Crystal	Space group	System	Functional	Remark	Result
4H-SiC	P6_3mc	phosphorus–titanium complex (PC–TiSi), in its lowest form at each charge	r2SCAN	not checked against measurements	Ω_rel at q = 0 16.8 Å^3; rate of change of formation energy with (001) in-plane biaxial tensile strain at charge 0 -559 meV/%; dE_f/dε for uniaxial stress ∥ [100] (ε > 0 in tension, q = 0, min. over orientations) -226 meV/%; rate of change of the formation energy with uniaxial-stress tensile strain along [100], q = 0, highest value over orientations -218 meV/%
ferroelectric orthorhombic HfO2	-	lanthanum–magnesium complex (LaHf–MgHf), in its lowest form at each charge	HSE06	not checked against measurements	Ω_rel at q = 0 13.0 Å^3
wurtzite AlN	P6_3mc	calcium–silicon complex (CaAl–SiAl), in its lowest form at each charge	r2SCAN	not checked against measurements	Ω_rel for q = +1 with EF at the valence-band maximum 8.5 Å^3; V_rel (q = +1, EF = CBM) 15.3 Å^3; gradient of formation energy against tensile biaxial strain, (001) plane, charge +1, p-type limit (EF at VBM) -109 meV/%; dE_f/dε for uniaxial stress ∥ [100] (ε > 0 in tension, q = +1, EF = E_VBM, min. over orientations) -62 meV/%; max ∂E_form/∂ε for [100] uniaxial stress, tension positive, maximum taken over orientations, charge state q = +1, εF = VBM -27 meV/%
MgO	Fm-3m	Al on Mg's site next to a vacancy of Mg, in its lowest form at each charge	DD-r²SCAN	not checked against measurements	Ω_rel for q = -1 with EF at the valence-band maximum -2.2 Å^3; V_rel (q = -1, EF = CBM) -12.5 Å^3; lowest (most negative or least positive) strain derivative of the formation energy among defect orientations, (001) biaxial tension, charge state -1, Fermi level at the valence band maximum 29 meV/%; maximum dE_f/dε over defect orientations for biaxial tensile strain in the (001) plane, q = -1, EF at the VBM 45 meV/%; dE_f/dε for uniaxial stress ∥ [110] (ε > 0 in tension, q = -1, EF = E_VBM, min. over orientations) 6 meV/%; max ∂E_form/∂ε for [110] uniaxial stress, tension positive, maximum taken over orientations, charge state q = -1, εF = VBM 36 meV/%
wurtzite GaN	-	arsenic–cadmium complex (AsN–CdGa), in its lowest form at each charge	r2SCAN	the pair may not be bound; not checked against measurements	Ω_rel for q = -1 with EF at the valence-band maximum 25.1 Å^3; V_rel (q = -1, EF = CBM) 19.4 Å^3; gradient of formation energy against tensile biaxial strain, (001) plane, charge -1, p-type limit (EF at VBM) -488 meV/%; formation energy strain slope, uniaxial tension ∥ [100], q = -1, EF − E_VBM = 0 -165 meV/%
cubic In2O3	-	magnesium–tungsten complex (MgIn–WIn), in its lowest form at each charge	r2SCAN	not checked against measurements	Ω_rel for q = +2 with EF at the valence-band maximum -5.9 Å^3; V_rel (q = +2, EF = CBM) 4.9 Å^3; lowest (most negative or least positive) strain derivative of the formation energy among defect orientations, (001) biaxial tension, charge state +2, Fermi level at the valence band maximum 51 meV/%; maximum dE_f/dε over defect orientations for biaxial tensile strain in the (001) plane, q = +2, EF at the VBM 74 meV/%; dE_f/dε for uniaxial stress ∥ [110] (ε > 0 in tension, q = +2, EF = E_VBM, min. over orientations) 12 meV/%; max ∂E_form/∂ε for [110] uniaxial stress, tension positive, maximum taken over orientations, charge state q = +2, εF = VBM 28 meV/%
zinc-blende GaAs	F-43m	gallium–lithium complex (Ga_As–Li_i), in its lowest form at each charge	DD-r²SCAN	-	Ω_rel at q = 0 11.1 Å^3; minimum dE_f/dε over defect orientations for biaxial tensile strain in the (001) plane, charge state 0 -73 meV/%; maximum dE_f/dε over defect orientations for biaxial tensile strain in the (001) plane, charge state 0 -52 meV/%; dE_f/dε for uniaxial stress ∥ [110] (ε > 0 in tension, q = 0, min. over orientations) -51 meV/%; rate of change of the formation energy with uniaxial-stress tensile strain along [110], q = 0, highest value over orientations 0 meV/%
monoclinic ZrO2	P2_1/c	carbon–strontium complex (CO–SrZr), in its lowest form at each charge	DD-r²SCAN	not checked against measurements	Ω_rel at q = 0 12.9 Å^3; rate of change of formation energy with (001) in-plane biaxial tensile strain at charge 0 -133 meV/%; formation energy change per unit tensile strain under [100] uniaxial stress, defect charge 0 -59 meV/%
α-quartz SiO2	P3221	Al on Si's site next to interstitial H, in its lowest form at each charge	HSE06	not checked against measurements	Ω_rel for q = +1 with EF at the valence-band maximum 13.2 Å^3; V_rel (q = +1, EF = CBM) 30.0 Å^3
diamond (C)	-	germanium–nitrogen complex (GeC–NC), in its lowest form at each charge	HSE06	-	Ω_rel for q = +1 with EF at the valence-band maximum 10.3 Å^3; V_rel (q = +1, EF = CBM) 11.2 Å^3; gradient of formation energy against tensile biaxial strain, (001) plane, charge +1, p-type limit (EF at VBM) -533 meV/%; dE_f/dε for uniaxial stress ∥ [110] (ε > 0 in tension, q = +1, EF = E_VBM, min. over orientations) -274 meV/%; max ∂E_form/∂ε for [110] uniaxial stress, tension positive, maximum taken over orientations, charge state q = +1, εF = VBM -254 meV/%
cubic Y2O3	Ia-3	aluminum–aluminum complex (AlY–AlY), in its lowest form at each charge	r2SCAN	not checked against measurements	Ω_rel for q = -1 with EF at the valence-band maximum -22.6 Å^3; V_rel (q = -1, EF = CBM) -27.0 Å^3
rutile SnO2	P4_2/mnm	substitutional iridium on the tin site (IrSn), in its lowest form at each charge	r2SCAN	not checked against measurements	Ω_rel at q = 0 -3.6 Å^3
diamond cubic Si	Fd-3m	S on Si's site next to Sn on Si's site, in its lowest form at each charge	DD-r²SCAN	-	Ω_rel at q = 0 9.7 Å^3; rate of change of formation energy with (001) in-plane biaxial tensile strain at charge 0 -76 meV/%; dE_f/dε for uniaxial stress ∥ [110] (ε > 0 in tension, q = 0, min. over orientations) -50 meV/%; rate of change of the formation energy with uniaxial-stress tensile strain along [110], q = 0, highest value over orientations -21 meV/%
beta-Ga2O3	-	fluorine–iron complex (FO–FeGa), in its lowest form at each charge	HSE06	not checked against measurements	Ω_rel at q = 0 5.6 Å^3
rhombohedral LaAlO3	-	substitutional strontium on the lanthanum site (SrLa), in its lowest form at each charge	HSE06	rough, as the host's stress is far from linear; not checked against measurements	Ω_rel at q = 0 0.6 Å^3
HfZrO4	Pc	Si on Hf's site next to Ta on Hf's site, an ordered alloy, in its lowest form at each charge	r2SCAN	not checked against measurements	Ω_rel for q = -1 with EF at the valence-band maximum 2.2 Å^3; V_rel (q = -1, EF = CBM) 0.1 Å^3; gradient of formation energy against tensile biaxial strain, (001) plane, charge -1, p-type limit (EF at VBM) -144 meV/%; formation energy strain slope, uniaxial tension ∥ [100], q = -1, EF − E_VBM = 0 -63 meV/%
θ-Al2O3	C2/m	nickel interstitial (Ni_i), in the lowest form on its migration path	PBEsol	a rival form or path lies close; not checked against measurements	Ω_rel for q = +2 with EF at the valence-band maximum 11.6 Å^3; V_rel (q = +2, EF = CBM) 26.0 Å^3
Ni3Al	Pm-3m	bromine trapped by the nickel vacancy, Br next to 8 Ni and 4 Al	r2SCAN	run without spin, though r2SCAN would give the crystal moments; rough, from a coarse k-mesh	Ω_rel 9.3 Å^3